{"compound": "tetragonal Ba3PbCl4F4", "space_group": "P4mm", "method": "r2SCAN", "ΔH_f [eV/atom]": -3.23}